First-principles data

At the optB86b-vdW on r2SCAN geometries level, vacancy-mediated migration of vanadium in AuAl2 in Fm-3m, cubic (Al-site substitutional–vacancy pair, vacancy also on the Al site) shows a magnetic moment of the vanadium atom in the minimum-energy configuration of 1.29 μB.